LDA run on hexagonal Au3Co2Ti3 (P-62m, No. 189), (10-10) slab, 11.8-Å-thick slab finished: E_vac − EF = 4.32 eV
MS-B86bl run on monoclinic PtHfSe3Te (C2/m, No. 12), ultrathin sheet, 1L (remark: doubtful) finished: E_vac − EF = 4.60 eV
r2SCAN run on tetragonal Al5CuNi2Ti2 (P4/mbm, No. 127), (1 0 0) slab, 4.3-Å-thick slab finished: E_vac − EF = 4.24 eV
HSE06 run on tetragonal In2Ir2La (I4/mmm, No. 139), (1 0 0) slab, 8.6-Å-thick slab finished: E_vac − EF = 3.96 eV
HSE06 run on tetragonal RhBa2 (P42/mnm, No. 136), (1 1 0) slab, 10.1-Å-thick slab finished: E_vac − EF = 2.07 eV
r2SCAN run on Rh8Sn (I4/mmm), (001) surface, 7.7 Å film finished: E_vac − EF = 5.01 eV
r2SCAN+rVV10 run on Ta6CrRu (I4/mmm), (100) surface, 4.5 Å film finished: E_vac − EF = 4.66 eV
r2SCAN run on tetragonal RhIr2 (I41/amd, No. 141), (0 0 1) slab, 22.9-Å-thick slab finished: E_vac − EF = 5.35 eV
PBEsol run on α-tungsten diphosphide, (1 0 0) slab, 11.1-Å-thick slab finished: E_vac − EF = 4.71 eV
HSE06 run on tetragonal GaPd2MgSr (I-4m2, No. 119), (1 0 0) slab, 6.3-Å-thick slab finished: E_vac − EF = 3.58 eV
PBEsol run on nickel monosilicide, (001)-oriented slab, thickness ~8 Å, Co replacing the outermost Ni atoms finished: E_vac − EF = 4.60 eV
r2SCAN run on hexagonal PtIrTi (P63/mmc, No. 194), (11-20) slab, 8.7-Å-thick slab finished: E_vac − EF = 4.95 eV